At the MS1 level, Ga2InP3 in I-4m2, No. 119 (+2.4% biaxial strain in the (001) plane) shows a cell volume per atom of 22.9 A^3/atom.
At the DFT-r2SCAN level, Na2S4SnZr in P2/m, No. 10 shows a cell volume per atom of 22.0 A^3/atom.